formula; symmetry; method; result
L12-ordered Cu3Ag; -; DFT (r2SCAN); bulk modulus 142 GPa
tetragonal Ni2B (nickel boride); I4/mcm, tetragonal; DFT (r2SCAN); "unscreened plasma energy of free electrons 5.07 eV; least unscreened plasma energy over polarisations 4.70 eV; lowest plasmon 9.81 eV; sunlight absorbed by an opaque piece 41 %; daylight through a 10 nm film 20 %; width of hyperbolic range 0.00 eV"
orthorhombic Cu4Au3Ga intermetallic; Immm, orthorhombic; DFT (r2SCAN); volume 14 Å³/atom
tetragonal Y2PdGa10 intermetallic; I4/mmm, tetragonal; DFT (r2SCAN); "plasma frequency 3.80 eV; rms Fermi velocity 6.62 ×10⁵ m/s; resistivity times mean free path 25.6 ×10⁻¹⁶ Ω m²; lowest plasma frequency 2.02 eV; highest plasma frequency 4.43 eV; resistivity times mean free path along best axis 19.6 ×10⁻¹⁶ Ω m²"
tetragonal MnAu7 intermetallic; I4/mmm, tetragonal; DFT (r2SCAN); mean interband ε2 from 800 to 2500 nm 22
tetragonal SrEuCl2F2; P4mm, tetragonal; DFT (r2SCAN); mean electron mass 0.61 m_e
Cu2B2SeS3; C2; GW (G0W0@r²SCAN); "quasiparticle weight at valence top 0.74; quasiparticle weight at conduction bottom 0.79"
Zr6NiAl2; P-62m; DFT (r2SCAN); "plasma frequency 3.84 eV; rms Fermi velocity 3.19 ×10⁵ m/s; resistivity times mean free path 11.7 ×10⁻¹⁶ Ω m²; lowest plasma frequency 2.30 eV; highest plasma frequency 5.79 eV; resistivity times mean free path along best axis 5.77 ×10⁻¹⁶ Ω m²"
monoclinic HgN2F2; C2/m, monoclinic; r²SCAN+rVV10 shifted to the HSE06 gap; "refractive index at long wavelengths 1.58; electronic permittivity 2.51; refractive index at 589 nm 1.60; birefringence at long wavelengths 0.088; birefringence at 589 nm 0.090; Abbe number 42"
La2Pt2Si; Immm; DFT (r2SCAN); "field gradient Vzz (La) 10.3 ×10²¹ V/m²; field gradient's asymmetry (La) 0.88; quadrupole coupling size (La) 51.5 MHz; highest NQR line (La) 10.1 MHz; field gradient Vzz (Si) -2.10 ×10²¹ V/m²; field gradient's asymmetry (Si) 0.07"
tetragonal Ca2Ir4ZnAs3 (calcium iridium zinc arsenide); P-4m2, tetragonal; DFT (r2SCAN); "electrons per atom (filled shells, Ir 5d) 8.2; band centre from the Fermi level (filled shells, Ir 5d) -3.05 eV; electrons per atom (filled shells, Zn 3d) 10; band centre from the Fermi level (filled shells, Zn 3d) -7.52 eV; electrons per atom (filled shells, As 4s) 1.6; band centre from the Fermi level (filled shells, As 4s) -12.49 eV"
Rb2TiSi6O15; Cc; r²SCAN shifted to the HSE06 gap; "refractive index at 589 nm (at 6° from a) 1.61; refractive index at 589 nm (along b) 1.62; refractive index at 589 nm (nearly perpendicular to the ab plane) 1.62"